{"compound": "ordered MoTe0.25Se0.5S1.25", "system": "nanosheet", "method": "LDA", "remark": "doubtful: it includes the strain energy of another functional's geometry", "ΔE_mix vs. isostructural 2D Mo2SeS3 and 2D Mo2Te3Se [meV atom⁻¹]": -2.207}